Task: estimate the HSE06 hybrid DFT result for TiCoNiAl5 (I4mm).
Answer: density of states within about 0.4 eV of the Fermi level 0.285 states/eV per atom and energy of mixing from TiNi2Al5 and TiCo2Al5 in the I4/mmm structure 13.40 meV/atom